First-principles data

Within HSE06+D3, hexagonal GeSb₄Te₇ is found to have a formation energy per atom of -0.12 eV atom⁻¹. Experimentally, it has a formation enthalpy of -135.32 kJ/mol (layered tetradymite-like, 298 K, silver-saturated, extrapolated from 455-505 K, EMF of galvanic cells).
Sc6Rh5 [I4/mmm] was studied in r²SCAN, where its formation energy per atom equals -0.96 eV atom⁻¹.